Relaxed structures from a DFT study of CH3 adsorbed on Si-terminated PtSi(011) (axes b < a < c) precovered with 4.4 PF3 per nm²

They can include metastable forms and reference structures, such as a clean host or a free molecule. Learned potentials proposed many of the starting structures, and made any amorphous part.

A slab (F21P7Pt48Si48), relaxed in rev-vdW-DF2 with the first 48 atoms held:
124
Lattice="13.2958 0 0 -5.9615 11.8844 0 0 0 25" pbc="T T F"
Si 6.135 1.099 6
Si 12.101 1.52 6
Si 1.321 4.07 6
Si 7.286 4.491 6
Si -3.494 7.041 6
Si 2.472 7.462 6
Si 4.988 10.012 6
Si -2.342 10.433 6
Pt 3.877 0.831 6.859
Pt 8.06 2.352 6.859
Pt -0.938 3.802 6.859
Pt 3.245 5.323 6.859
Pt 7.544 6.773 6.859
Pt -1.569 8.294 6.859
Pt 2.729 9.744 6.859
Pt 6.912 11.265 6.859
Pt 10.164 0.376 7.21
Pt 1.167 1.826 7.21
Pt 5.35 3.347 7.21
Pt 9.648 4.797 7.21
Pt 0.535 6.318 7.21
Pt 4.834 7.768 7.21
Pt -4.279 9.289 7.21
Pt 0.019 10.739 7.21
Si 7.906 0.108 8.069
Si 10.422 2.658 8.069
Si 3.091 3.079 8.069
Si 5.607 5.629 8.069
Si -1.723 6.051 8.069
Si 0.793 8.601 8.069
Si 6.758 9.022 8.069
Si -4.021 11.572 8.069
Si 4.608 0.151 9.099
Si 7.124 2.701 9.099
Si -0.206 3.122 9.099
Si 2.31 5.672 9.099
Si 8.275 6.093 9.099
Si -2.505 8.643 9.099
Si 3.461 9.065 9.099
Si 5.977 11.615 9.099
Pt 0.567 0.984 9.958
Pt 4.866 2.433 9.958
Pt 9.049 3.955 9.958
Pt 0.051 5.405 9.958
Pt 4.234 6.926 9.958
Pt 8.533 8.376 9.958
Pt -0.58 9.897 9.958
Pt 3.719 11.347 9.958
Pt -2.671 6.428 10.247
Pt 6.971 0.478 10.3
Pt 11.153 1.958 10.258
Pt 2.146 3.482 10.278
Pt 6.332 4.925 10.271
Pt 1.553 7.886 10.253
Pt 5.817 9.431 10.319
Pt -3.301 10.875 10.287
Si 2.899 1.308 11.034
Si -1.931 4.26 11.036
Si 6.512 7.246 11.036
Si -0.667 7.561 11.106
Si 1.766 10.193 11.079
Si 8.919 1.658 11.257
Si 4.098 4.623 11.269
Si 7.76 10.607 11.274
Si 9.273 7.586 12.226
Si -1.547 10.051 12.25
Si 4.493 10.525 12.245
Si -0.371 1.153 12.296
Si 5.629 1.588 12.257
Si 8.072 4.102 12.291
Si 0.782 4.592 12.257
Si 3.324 7.092 12.31
Pt 1.636 2.421 12.909
Pt 10.044 5.388 12.903
Pt 3.692 0.314 13.043
Pt 10.56 0.92 12.998
Pt 5.727 3.856 13.031
Pt 0.981 6.837 13.036
Pt 0.513 11.304 13.001
Pt -1.152 3.328 13.058
Pt 7.288 6.29 13.062
Pt 5.295 8.375 13.079
Pt -3.902 9.854 13.088
Pt -1.727 7.794 13.242
Pt 2.553 9.272 13.162
Pt 7.954 1.963 13.629
Pt 3.132 4.925 13.607
Pt 6.807 10.958 13.721
Si 7.54 8.592 13.928
Si 0.261 9.037 13.923
Si 2.804 11.495 14.133
Si 3.756 2.529 14.166
Si 10.062 3.292 14.238
Si -1.133 5.552 14.188
Si 1.61 0.337 14.262
Si 5.239 6.182 14.32
P 2.57 5.484 15.744
P 7.284 2.087 15.788
P 6.121 11.321 15.837
F 2.507 7.01 16.139
P 7.896 7.931 16.143
F 6.053 1.213 16.234
P 2.594 1.489 16.201
P 10.987 4.577 16.182
P -0.052 9.362 16.159
F 11.66 0.862 16.329
F 6.859 3.456 16.422
F 1.201 5.028 16.37
F 8.297 6.454 16.419
F 4.925 10.487 16.421
F -1.387 10.032 16.592
F 1.253 2.087 16.829
F -4.229 8.68 16.848
F 8.298 1.612 16.891
F -1.231 3.674 16.91
F 3.514 5.012 16.907
F 2.786 0.138 17.045
F -2.117 5.946 17.031
F -0.084 8.073 17.033
F 0.981 10.226 16.95
F 7.175 11.002 16.971
F 9.739 4.16 17.135
F 3.543 2.302 17.237
F 6.752 8.112 17.192

A slab (F21P7Pt48Si48), relaxed in rev-vdW-DF2 with the first 48 atoms held:
124
Lattice="13.2958 0 0 -5.9615 11.8844 0 0 0 25" pbc="T T F"
Si 6.135 1.099 6
Si 12.101 1.52 6
Si 1.321 4.07 6
Si 7.286 4.491 6
Si -3.494 7.041 6
Si 2.472 7.462 6
Si 4.988 10.012 6
Si -2.342 10.433 6
Pt 3.877 0.831 6.859
Pt 8.06 2.352 6.859
Pt -0.938 3.802 6.859
Pt 3.245 5.323 6.859
Pt 7.544 6.773 6.859
Pt -1.569 8.294 6.859
Pt 2.729 9.744 6.859
Pt 6.912 11.265 6.859
Pt 10.164 0.376 7.21
Pt 1.167 1.826 7.21
Pt 5.35 3.347 7.21
Pt 9.648 4.797 7.21
Pt 0.535 6.318 7.21
Pt 4.834 7.768 7.21
Pt -4.279 9.289 7.21
Pt 0.019 10.739 7.21
Si 7.906 0.108 8.069
Si 10.422 2.658 8.069
Si 3.091 3.079 8.069
Si 5.607 5.629 8.069
Si -1.723 6.051 8.069
Si 0.793 8.601 8.069
Si 6.758 9.022 8.069
Si -4.021 11.572 8.069
Si 4.608 0.151 9.099
Si 7.124 2.701 9.099
Si -0.206 3.122 9.099
Si 2.31 5.672 9.099
Si 8.275 6.093 9.099
Si -2.505 8.643 9.099
Si 3.461 9.065 9.099
Si 5.977 11.615 9.099
Pt 0.567 0.984 9.958
Pt 4.866 2.433 9.958
Pt 9.049 3.955 9.958
Pt 0.051 5.405 9.958
Pt 4.234 6.926 9.958
Pt 8.533 8.376 9.958
Pt -0.58 9.897 9.958
Pt 3.719 11.347 9.958
Pt 2.138 3.464 10.244
Pt 6.966 0.484 10.304
Pt 11.153 1.964 10.26
Pt 6.363 4.918 10.275
Pt -2.681 6.436 10.254
Pt 1.544 7.888 10.273
Pt 5.816 9.412 10.347
Pt -3.309 10.87 10.289
Si 2.886 1.297 11.045
Si -1.953 4.273 11.029
Si 6.543 7.238 11.046
Si 4.131 4.598 11.095
Si -0.678 7.566 11.104
Si 1.757 10.204 11.095
Si 8.909 1.667 11.258
Si 7.747 10.617 11.29
Si 9.239 7.607 12.249
Si -1.57 10.085 12.25
Si 4.458 10.531 12.247
Si -0.399 1.147 12.297
Si 5.616 1.609 12.266
Si 8.076 4.139 12.307
Si 0.719 4.632 12.269
Si 3.228 7.138 12.277
Pt 1.578 2.426 12.887
Pt 10.037 5.416 12.934
Pt 10.539 0.924 12.991
Pt -1.193 3.336 13.047
Pt 0.492 11.328 13.01
Pt 3.677 0.353 13.076
Pt 5.748 3.868 13.068
Pt 7.27 6.337 13.146
Pt 5.242 8.386 13.093
Pt -3.929 9.889 13.088
Pt 3.045 4.845 13.207
Pt 0.927 6.852 13.155
Pt -1.747 7.823 13.225
Pt 2.512 9.295 13.201
Pt 7.951 1.98 13.633
Pt 6.779 10.986 13.782
Si 0.218 9.072 13.943
Si 5.007 6.079 13.958
Si 7.51 8.638 13.965
Si 3.695 2.612 14.138
Si -1.106 5.559 14.181
Si 2.794 11.521 14.165
Si 1.592 0.383 14.285
Si 10.051 3.322 14.274
P 7.278 2.181 15.785
P 6.069 11.382 15.883
P 4.307 6.552 16.076
P 8.29 7.956 16.068
P 2.542 1.723 16.17
P -2.222 4.598 16.205
F -3.471 7.724 16.207
P -0.132 9.454 16.168
F 11.303 0.825 16.287
F 6.005 1.386 16.26
F 2.879 7.14 16.313
F 6.917 3.59 16.38
F 5.066 10.356 16.533
F 7.747 6.598 16.614
F -1.512 10.039 16.595
F 1.145 2.212 16.772
F 8.268 1.706 16.912
F -1.402 3.441 16.912
F 5.151 7.576 16.915
F 0.838 10.427 16.91
F 7.154 11.388 17.023
F 2.898 0.455 17.083
F 3.374 2.723 17.149
F 9.717 4.559 17.088
F 4.285 5.353 17.071
F -1.634 5.785 17.15
F -0.051 8.206 17.1
F 8.04 8.857 17.323

A slab (F21P7Pt48Si48), relaxed in rev-vdW-DF2 with the first 48 atoms held:
124
Lattice="13.2958 0 0 -5.9615 11.8844 0 0 0 25" pbc="T T F"
Si 6.135 1.099 6
Si 12.101 1.52 6
Si 1.321 4.07 6
Si 7.286 4.491 6
Si -3.494 7.041 6
Si 2.472 7.462 6
Si 4.988 10.012 6
Si -2.342 10.433 6
Pt 3.877 0.831 6.859
Pt 8.06 2.352 6.859
Pt -0.938 3.802 6.859
Pt 3.245 5.323 6.859
Pt 7.544 6.773 6.859
Pt -1.569 8.294 6.859
Pt 2.729 9.744 6.859
Pt 6.912 11.265 6.859
Pt 10.164 0.376 7.21
Pt 1.167 1.826 7.21
Pt 5.35 3.347 7.21
Pt 9.648 4.797 7.21
Pt 0.535 6.318 7.21
Pt 4.834 7.768 7.21
Pt -4.279 9.289 7.21
Pt 0.019 10.739 7.21
Si 7.906 0.108 8.069
Si 10.422 2.658 8.069
Si 3.091 3.079 8.069
Si 5.607 5.629 8.069
Si -1.723 6.051 8.069
Si 0.793 8.601 8.069
Si 6.758 9.022 8.069
Si -4.021 11.572 8.069
Si 4.608 0.151 9.099
Si 7.124 2.701 9.099
Si -0.206 3.122 9.099
Si 2.31 5.672 9.099
Si 8.275 6.093 9.099
Si -2.505 8.643 9.099
Si 3.461 9.065 9.099
Si 5.977 11.615 9.099
Pt 0.567 0.984 9.958
Pt 4.866 2.433 9.958
Pt 9.049 3.955 9.958
Pt 0.051 5.405 9.958
Pt 4.234 6.926 9.958
Pt 8.533 8.376 9.958
Pt -0.58 9.897 9.958
Pt 3.719 11.347 9.958
Pt 2.136 3.464 10.245
Pt 6.966 0.486 10.305
Pt 11.153 1.965 10.261
Pt 6.362 4.917 10.274
Pt -2.681 6.438 10.256
Pt 1.542 7.888 10.273
Pt 5.817 9.41 10.349
Pt -3.308 10.872 10.283
Si 2.885 1.298 11.044
Si -1.952 4.274 11.03
Si 6.543 7.237 11.047
Si 4.131 4.597 11.095
Si -0.677 7.565 11.116
Si 1.756 10.203 11.091
Si 8.91 1.668 11.258
Si 7.747 10.618 11.286
Si -1.567 10.083 12.249
Si 4.462 10.528 12.246
Si -0.397 1.148 12.297
Si 5.617 1.609 12.266
Si 8.071 4.142 12.305
Si 0.713 4.637 12.275
Si 3.23 7.137 12.276
Si 9.241 7.608 12.25
Pt 1.576 2.43 12.891
Pt 10.034 5.417 12.934
Pt 10.542 0.921 12.99
Pt -1.194 3.339 13.049
Pt 0.496 11.325 13.011
Pt 3.68 0.353 13.07
Pt 5.749 3.866 13.07
Pt 7.269 6.341 13.149
Pt 5.246 8.385 13.093
Pt -3.926 9.894 13.07
Pt 3.042 4.846 13.205
Pt 0.927 6.855 13.16
Pt -1.752 7.823 13.24
Pt 2.512 9.291 13.191
Pt 7.952 1.978 13.637
Pt 6.784 10.98 13.78
Si 5.007 6.073 13.951
Si 7.523 8.634 13.97
Si 0.217 9.071 13.95
Si 3.694 2.611 14.139
Si -1.116 5.563 14.204
Si 2.8 11.514 14.156
Si 1.594 0.383 14.278
Si 10.042 3.315 14.255
P 7.27 2.124 15.792
P 6.083 11.384 15.881
P 4.345 6.558 16.065
P 8.407 8.085 16.107
F 6 1.303 16.233
P 2.56 1.688 16.177
P -2.278 4.568 16.203
P -0.007 9.458 16.192
F 11.372 0.853 16.298
F 3.034 7.367 16.332
F 6.891 3.512 16.42
F -3.388 8.384 16.411
F 8.323 6.575 16.491
F 5.05 10.388 16.532
F -1.242 10.271 16.678
F 1.184 2.223 16.78
F 8.252 1.619 16.911
F -1.198 3.636 16.892
F 5.351 7.391 16.938
F 1.142 10.231 16.915
F 4.115 5.344 17.015
F 7.176 11.345 17.017
F 2.854 0.395 17.08
F -2.035 5.91 17.083
F -0.118 8.193 17.098
F 3.44 2.632 17.167
F 9.778 4.159 17.172
F 7.752 8.716 17.379

A slab (CF21H3P7Pt48Si48), relaxed in rev-vdW-DF2 with the first 48 atoms held:
128
Lattice="13.2958 0 0 -5.9615 11.8844 0 0 0 25" pbc="T T F"
Si 6.135 1.099 6
Si 12.101 1.52 6
Si 1.321 4.07 6
Si 7.286 4.491 6
Si -3.494 7.041 6
Si 2.472 7.462 6
Si 4.988 10.012 6
Si -2.342 10.433 6
Pt 3.877 0.831 6.859
Pt 8.06 2.352 6.859
Pt -0.938 3.802 6.859
Pt 3.245 5.323 6.859
Pt 7.544 6.773 6.859
Pt -1.569 8.294 6.859
Pt 2.729 9.744 6.859
Pt 6.912 11.265 6.859
Pt 10.164 0.376 7.21
Pt 1.167 1.826 7.21
Pt 5.35 3.347 7.21
Pt 9.648 4.797 7.21
Pt 0.535 6.318 7.21
Pt 4.834 7.768 7.21
Pt -4.279 9.289 7.21
Pt 0.019 10.739 7.21
Si 7.906 0.108 8.069
Si 10.422 2.658 8.069
Si 3.091 3.079 8.069
Si 5.607 5.629 8.069
Si -1.723 6.051 8.069
Si 0.793 8.601 8.069
Si 6.758 9.022 8.069
Si -4.021 11.572 8.069
Si 4.608 0.151 9.099
Si 7.124 2.701 9.099
Si -0.206 3.122 9.099
Si 2.31 5.672 9.099
Si 8.275 6.093 9.099
Si -2.505 8.643 9.099
Si 3.461 9.065 9.099
Si 5.977 11.615 9.099
Pt 0.567 0.984 9.958
Pt 4.866 2.433 9.958
Pt 9.049 3.955 9.958
Pt 0.051 5.405 9.958
Pt 4.234 6.926 9.958
Pt 8.533 8.376 9.958
Pt -0.58 9.897 9.958
Pt 3.719 11.347 9.958
Pt 6.361 4.914 10.245
Pt 6.961 0.51 10.283
Pt 11.144 1.952 10.275
Pt 2.14 3.469 10.25
Pt -2.667 6.442 10.289
Pt 1.516 7.907 10.268
Pt 5.82 9.395 10.294
Pt -3.289 10.874 10.253
Si 2.877 1.297 11.03
Si 1.747 10.22 11.032
Si -1.947 4.271 11.065
Si 4.14 4.59 11.115
Si 6.578 7.223 11.075
Si 7.766 10.577 11.244
Si 8.913 1.649 11.272
Si -0.709 7.59 11.265
Si 0.74 4.644 12.242
Si 3.251 7.082 12.244
Si -0.454 1.149 12.294
Si 5.577 1.611 12.259
Si 8.106 4.125 12.31
Si 9.321 7.534 12.251
Si -1.522 10.058 12.295
Si 4.476 10.522 12.265
Pt 1.531 2.422 12.88
Pt 0.49 11.332 12.923
Pt 3.644 0.346 13.042
Pt 5.771 3.862 13.021
Pt 10.111 5.352 13.007
Pt 5.314 8.328 12.991
Pt 2.551 9.238 13.034
Pt -3.892 9.835 12.979
Pt 10.522 0.903 13.078
Pt -1.183 3.345 13.109
Pt 0.913 6.902 13.072
Pt 3.057 4.829 13.246
Pt 7.354 6.297 13.162
Pt 7.944 1.964 13.632
Pt -1.689 7.912 13.622
Pt 6.795 10.86 13.6
Si 5.056 6.061 13.918
Si 7.626 8.518 14.113
Si 1.541 0.323 14.203
Si 3.606 2.575 14.182
Si -0.849 5.558 14.203
Si 0.44 9.214 14.228
Si 2.603 11.43 14.19
Si 10.014 3.186 14.278
P 7.151 2.33 15.724
P -2.396 8.113 15.773
P 6.173 10.951 15.781
F 5.734 1.809 16.134
C 10.203 3.491 16.132
P 2.553 1.452 16.212
P 4.833 6.423 16.164
F 4.982 10.035 16.245
P 1.458 10.268 16.217
F 7.023 3.811 16.256
H 11.185 3.963 16.272
F -3.43 7.073 16.339
F -3.069 9.434 16.282
F 11.683 0.417 16.44
H 9.437 4.167 16.535
F 3.666 7.336 16.635
F 3.499 0.278 16.701
H 10.195 2.548 16.695
F 0.583 3.798 16.711
F 7.94 1.736 16.946
F 6.03 7.064 16.933
F -1.301 7.989 16.893
F 7.227 10.501 16.855
F 0.193 10.985 16.867
F 4.575 5.152 17.023
P 0.709 5.359 17.033
F 1.476 8.882 17.037
F 1.292 1.16 17.169
F 3.119 2.574 17.227
F 2.519 10.915 17.256
F -0.613 5.473 17.92
F 1.743 5.223 18.245

A slab (CF21H3P7Pt48Si48), relaxed in rev-vdW-DF2 with the first 48 atoms held:
128
Lattice="13.2958 0 0 -5.9615 11.8844 0 0 0 25" pbc="T T F"
Si 6.135 1.099 6
Si 12.101 1.52 6
Si 1.321 4.07 6
Si 7.286 4.491 6
Si -3.494 7.041 6
Si 2.472 7.462 6
Si 4.988 10.012 6
Si -2.342 10.433 6
Pt 3.877 0.831 6.859
Pt 8.06 2.352 6.859
Pt -0.938 3.802 6.859
Pt 3.245 5.323 6.859
Pt 7.544 6.773 6.859
Pt -1.569 8.294 6.859
Pt 2.729 9.744 6.859
Pt 6.912 11.265 6.859
Pt 10.164 0.376 7.21
Pt 1.167 1.826 7.21
Pt 5.35 3.347 7.21
Pt 9.648 4.797 7.21
Pt 0.535 6.318 7.21
Pt 4.834 7.768 7.21
Pt -4.279 9.289 7.21
Pt 0.019 10.739 7.21
Si 7.906 0.108 8.069
Si 10.422 2.658 8.069
Si 3.091 3.079 8.069
Si 5.607 5.629 8.069
Si -1.723 6.051 8.069
Si 0.793 8.601 8.069
Si 6.758 9.022 8.069
Si -4.021 11.572 8.069
Si 4.608 0.151 9.099
Si 7.124 2.701 9.099
Si -0.206 3.122 9.099
Si 2.31 5.672 9.099
Si 8.275 6.093 9.099
Si -2.505 8.643 9.099
Si 3.461 9.065 9.099
Si 5.977 11.615 9.099
Pt 0.567 0.984 9.958
Pt 4.866 2.433 9.958
Pt 9.049 3.955 9.958
Pt 0.051 5.405 9.958
Pt 4.234 6.926 9.958
Pt 8.533 8.376 9.958
Pt -0.58 9.897 9.958
Pt 3.719 11.347 9.958
Pt 6.361 4.914 10.245
Pt 6.96 0.509 10.282
Pt 11.144 1.952 10.275
Pt 2.14 3.469 10.251
Pt -2.667 6.442 10.289
Pt 1.516 7.907 10.267
Pt 5.821 9.395 10.294
Pt -3.289 10.874 10.253
Si 2.877 1.296 11.03
Si 1.748 10.22 11.031
Si -1.947 4.271 11.064
Si 4.14 4.59 11.116
Si 6.578 7.222 11.075
Si 7.766 10.577 11.244
Si 8.913 1.648 11.272
Si -0.71 7.591 11.264
Si 0.74 4.642 12.242
Si 3.251 7.081 12.244
Si -0.453 1.149 12.294
Si 5.578 1.61 12.259
Si 8.106 4.124 12.31
Si 9.32 7.534 12.25
Si -1.522 10.058 12.296
Si 4.476 10.521 12.265
Pt 1.532 2.421 12.881
Pt 0.49 11.33 12.923
Pt 3.645 0.346 13.043
Pt 5.771 3.862 13.02
Pt 10.111 5.352 13.005
Pt 5.315 8.328 12.992
Pt 2.551 9.237 13.033
Pt -3.891 9.835 12.979
Pt 10.523 0.902 13.078
Pt -1.183 3.344 13.109
Pt 0.913 6.901 13.069
Pt 3.058 4.828 13.247
Pt 7.354 6.297 13.162
Pt 7.944 1.961 13.63
Pt -1.689 7.91 13.623
Pt 6.796 10.859 13.599
Si 5.056 6.06 13.92
Si 7.627 8.517 14.114
Si 1.542 0.323 14.205
Si 3.607 2.575 14.183
Si -0.85 5.558 14.199
Si 0.44 9.212 14.226
Si 2.603 11.428 14.191
Si 10.013 3.186 14.278
P 7.15 2.319 15.723
P -2.397 8.104 15.775
P 6.174 10.953 15.781
F 5.736 1.787 16.129
C 10.196 3.492 16.131
P 2.557 1.45 16.217
P 4.84 6.424 16.166
F 4.983 10.038 16.247
P 1.456 10.263 16.218
F 7.012 3.798 16.258
H 11.172 3.976 16.276
F -3.426 7.058 16.338
F -3.075 9.42 16.288
F 11.685 0.42 16.438
H 9.423 4.16 16.534
F 0.648 3.816 16.64
F 3.676 7.341 16.637
F 3.492 0.265 16.699
H 10.198 2.548 16.692
F 7.942 1.728 16.945
F 6.04 7.064 16.932
F -1.301 7.981 16.895
F 7.228 10.504 16.855
F 0.188 10.969 16.872
F 4.581 5.155 17.028
P 0.71 5.377 16.984
F 1.483 8.873 17.031
F 1.293 1.171 17.173
F 3.139 2.56 17.234
F 2.513 10.911 17.26
F -0.62 5.425 17.867
F 1.742 5.262 18.201

A slab (CF21H3P7Pt48Si48), relaxed in rev-vdW-DF2 with the first 48 atoms held:
128
Lattice="13.2958 0 0 -5.9615 11.8844 0 0 0 25" pbc="T T F"
Si 6.135 1.099 6
Si 12.101 1.52 6
Si 1.321 4.07 6
Si 7.286 4.491 6
Si -3.494 7.041 6
Si 2.472 7.462 6
Si 4.988 10.012 6
Si -2.342 10.433 6
Pt 3.877 0.831 6.859
Pt 8.06 2.352 6.859
Pt -0.938 3.802 6.859
Pt 3.245 5.323 6.859
Pt 7.544 6.773 6.859
Pt -1.569 8.294 6.859
Pt 2.729 9.744 6.859
Pt 6.912 11.265 6.859
Pt 10.164 0.376 7.21
Pt 1.167 1.826 7.21
Pt 5.35 3.347 7.21
Pt 9.648 4.797 7.21
Pt 0.535 6.318 7.21
Pt 4.834 7.768 7.21
Pt -4.279 9.289 7.21
Pt 0.019 10.739 7.21
Si 7.906 0.108 8.069
Si 10.422 2.658 8.069
Si 3.091 3.079 8.069
Si 5.607 5.629 8.069
Si -1.723 6.051 8.069
Si 0.793 8.601 8.069
Si 6.758 9.022 8.069
Si -4.021 11.572 8.069
Si 4.608 0.151 9.099
Si 7.124 2.701 9.099
Si -0.206 3.122 9.099
Si 2.31 5.672 9.099
Si 8.275 6.093 9.099
Si -2.505 8.643 9.099
Si 3.461 9.065 9.099
Si 5.977 11.615 9.099
Pt 0.567 0.984 9.958
Pt 4.866 2.433 9.958
Pt 9.049 3.955 9.958
Pt 0.051 5.405 9.958
Pt 4.234 6.926 9.958
Pt 8.533 8.376 9.958
Pt -0.58 9.897 9.958
Pt 3.719 11.347 9.958
Pt 2.144 3.463 10.242
Pt 6.366 4.915 10.25
Pt 6.959 0.509 10.276
Pt 11.148 1.956 10.262
Pt -2.668 6.451 10.312
Pt 1.517 7.907 10.266
Pt 5.825 9.388 10.296
Pt -3.289 10.873 10.256
Si 2.884 1.291 11.04
Si 1.75 10.218 11.028
Si -1.968 4.276 11.051
Si 4.146 4.591 11.105
Si 6.589 7.218 11.082
Si 7.772 10.57 11.25
Si 8.913 1.653 11.261
Si -0.715 7.612 11.268
Si 0.76 4.639 12.244
Si 3.263 7.083 12.246
Si -0.42 1.138 12.292
Si 5.59 1.62 12.253
Si 8.147 4.125 12.312
Si 9.341 7.533 12.264
Si -1.524 10.059 12.301
Si 4.48 10.5 12.257
Pt 1.543 2.431 12.876
Pt 0.481 11.325 12.902
Pt 10.534 0.894 13.019
Pt 5.8 3.873 13.025
Pt 5.332 8.327 12.992
Pt 2.544 9.233 13.036
Pt -3.88 9.831 12.989
Pt 3.658 0.361 13.07
Pt -1.193 3.333 13.074
Pt 10.149 5.374 13.102
Pt 0.911 6.901 13.055
Pt 3.083 4.828 13.234
Pt 7.39 6.301 13.168
Pt 7.919 1.939 13.597
Pt 6.803 10.869 13.61
Pt -1.682 7.929 13.681
Si 5.082 6.061 13.913
Si -0.861 5.597 14.132
Si 7.627 8.528 14.125
Si 1.567 0.327 14.233
Si 3.647 2.58 14.179
Si 0.442 9.227 14.237
Si 2.6 11.432 14.168
Si 10.022 3.179 14.271
P 7.304 2.468 15.726
P -2.36 8.245 15.811
P 6.128 11.002 15.771
C -0.469 5.174 15.925
H 0.031 4.197 15.986
P 2.342 1.753 16.133
F 7.275 3.983 16.154
P 4.788 6.406 16.156
F 4.976 10.039 16.245
P 1.429 10.365 16.199
F 5.919 2.026 16.322
F -2.862 9.651 16.287
F 11.543 0.457 16.371
H 0.191 5.938 16.362
F -3.517 7.351 16.385
H -1.404 5.128 16.504
F 3.473 7.112 16.591
F 0.866 1.769 16.807
F 0.114 11.028 16.814
F 8.22 1.945 16.896
F 5.849 7.25 16.928
F -1.301 7.997 16.947
F 7.184 10.656 16.884
F 2.754 3.054 17.016
F 4.736 5.126 17.039
F 1.541 9.004 17.043
F 3.068 0.696 17.066
F 2.421 11.116 17.24
F 9.927 4.386 17.965
P 10.741 3.138 18.554
F -1.479 3.976 19.376
F 9.757 2.807 19.759

A slab (CF21H3P7Pt48Si48), relaxed in rev-vdW-DF2 with the first 48 atoms held:
128
Lattice="13.2958 0 0 -5.9615 11.8844 0 0 0 25" pbc="T T F"
Si 6.135 1.099 6
Si 12.101 1.52 6
Si 1.321 4.07 6
Si 7.286 4.491 6
Si -3.494 7.041 6
Si 2.472 7.462 6
Si 4.988 10.012 6
Si -2.342 10.433 6
Pt 3.877 0.831 6.859
Pt 8.06 2.352 6.859
Pt -0.938 3.802 6.859
Pt 3.245 5.323 6.859
Pt 7.544 6.773 6.859
Pt -1.569 8.294 6.859
Pt 2.729 9.744 6.859
Pt 6.912 11.265 6.859
Pt 10.164 0.376 7.21
Pt 1.167 1.826 7.21
Pt 5.35 3.347 7.21
Pt 9.648 4.797 7.21
Pt 0.535 6.318 7.21
Pt 4.834 7.768 7.21
Pt -4.279 9.289 7.21
Pt 0.019 10.739 7.21
Si 7.906 0.108 8.069
Si 10.422 2.658 8.069
Si 3.091 3.079 8.069
Si 5.607 5.629 8.069
Si -1.723 6.051 8.069
Si 0.793 8.601 8.069
Si 6.758 9.022 8.069
Si -4.021 11.572 8.069
Si 4.608 0.151 9.099
Si 7.124 2.701 9.099
Si -0.206 3.122 9.099
Si 2.31 5.672 9.099
Si 8.275 6.093 9.099
Si -2.505 8.643 9.099
Si 3.461 9.065 9.099
Si 5.977 11.615 9.099
Pt 0.567 0.984 9.958
Pt 4.866 2.433 9.958
Pt 9.049 3.955 9.958
Pt 0.051 5.405 9.958
Pt 4.234 6.926 9.958
Pt 8.533 8.376 9.958
Pt -0.58 9.897 9.958
Pt 3.719 11.347 9.958
Pt 5.807 9.396 10.245
Pt 6.97 0.518 10.335
Pt 11.145 1.96 10.286
Pt 2.154 3.456 10.308
Pt 6.34 4.921 10.265
Pt -2.67 6.452 10.272
Pt 1.524 7.9 10.276
Pt -3.258 10.855 10.263
Si 2.899 1.285 11.033
Si -1.914 4.276 11.031
Si 6.544 7.228 11.024
Si 1.7 10.216 11.051
Si 7.814 10.531 11.089
Si 8.912 1.696 11.287
Si 4.109 4.632 11.265
Si -0.716 7.594 11.258
Si 9.262 7.559 12.244
Si 4.452 10.542 12.224
Si -0.38 1.115 12.253
Si 5.633 1.605 12.268
Si 8.114 4.101 12.312
Si 0.839 4.546 12.251
Si 3.271 7.071 12.293
Si -1.492 10.066 12.3
Pt 10.12 5.391 12.894
Pt 5.244 8.338 12.909
Pt 1.667 2.378 13.032
Pt -1.092 3.271 13.031
Pt 5.747 3.867 13.025
Pt 7.322 6.279 13.035
Pt 0.923 6.816 13.014
Pt 3.665 0.359 13.087
Pt 10.55 0.931 13.076
Pt 2.485 9.254 13.09
Pt -3.853 9.799 13.053
Pt 0.483 11.363 13.11
Pt 6.747 10.743 13.212
Pt -1.693 7.89 13.596
Pt 3.142 4.936 13.661
Pt 8.008 2.064 13.803
Si 2.732 11.571 13.934
Si 1.388 0.131 13.954
Si 3.916 2.611 14.122
Si -1.043 5.501 14.125
Si 7.393 8.51 14.149
Si 0.389 9.151 14.249
Si 10.142 3.335 14.264
Si 5.259 6.253 14.252
P -2.245 8.452 15.743
P 2.45 5.271 15.775
C 4.021 2.142 15.946
P 7.547 2.36 15.977
P 0.505 0.341 16.089
H 4.431 1.13 16.062
P -2.108 4.511 16.145
F 4.459 9.838 16.136
F -2.41 9.978 16.106
P 3.218 10.773 16.053
P 6.327 7.471 16.198
H 2.992 2.138 16.329
F 1.238 4.417 16.293
F 1.999 6.69 16.273
F 12.26 0.337 16.36
F -3.558 7.904 16.409
H 4.598 2.848 16.549
F 6.753 3.61 16.493
F 6.753 1.217 16.727
F 7.267 6.341 16.788
F 2.157 9.946 16.842
F 11.629 3.173 16.914
F 3.452 4.948 16.944
F 9.84 4.958 16.884
F -1.236 8.09 16.891
F 0.895 1.579 16.966
F 8.746 2.443 16.989
F -5.002 11.067 17.029
F 6.866 8.671 17.149
F -1.217 5.422 17.157
F 5.049 7.269 17.17
F 3.617 11.804 17.16
